DFT results

[DFT-r2SCAN] Nb2 Rh5 Zr1 (Pbam, orthorhombic): unscreened Drude plasma energy = 3.04 eV, lowest principal unscreened plasma frequency = 2.67 eV, ħω of the lowest plasmon = 10.53 eV, absorptance averaged over the solar spectrum in the opaque limit = 39 %, visible light transmittance of a 10 nm film = 15 %, width of the hyperbolic frequency range = 0.00 eV